We ran PBE0-D3(BJ)/SMD//B3LYP-D4 on the aqueous cleavage of the Si-N bond of Si(OH)3-NH2 (a cluster model of silicon nitride) by OH⁻ (no further explicit waters, etchant at 1 mol/L, associative path) (remark: this method missed its lab check; the change with temperature is unreliable; with so few waters the separated reactants lie too high, so the etchant seems too reactive; ωB97M-V's Si-N barriers are far below those from measured etch rates) and found that its log10 of the Eyring rate constant per bond (s⁻¹) at 80 °C and 1 M etchant is -0.5.
We ran ωB97M-V/C-PCM//B3LYP-D4 on the Si-N bond-breaking reaction in wet etching of silicon nitride by aqueous F⁻ (cluster model Si(OH)3-N(SiH3)2) (3 further explicit waters, etchant at 1 mol/L, associative path) (remark: this method missed its lab check; the change with temperature is unreliable; ωB97M-V's Si-N barriers are far below those from measured etch rates) and found that its log10 of the Eyring rate constant per bond (s⁻¹) at 80 °C and 1 M etchant is 0.1.
We ran ωB97M-V/C-PCM//B3LYP-D4 on the cleavage of the Si–O bond by aqueous OH⁻ in the Si(OSiH3)2(OH)-OSiH3 cluster model of SiO2 (3 further explicit waters, etchant at 1 mol/L, associative path) (remark: this method missed its lab check; the change with temperature is unreliable) and found that its log10 of the Eyring rate constant per bond (s⁻¹) at 80 °C and 1 M etchant is 3.0.
When the aqueous-phase reaction of NH3 with SiH2(SiH3)-SiH3 (Si cluster model) that breaks the Si-Si bond (3 further explicit waters, etchant at 1 mol/L, direct path with no adduct) is calculated with ωB97M-V/C-PCM//B3LYP-D4 (remark: this method missed its lab check; the change with temperature is unreliable), the log10 of the Eyring rate constant per bond (s⁻¹) at 80 °C and 1 M etchant is -11.1.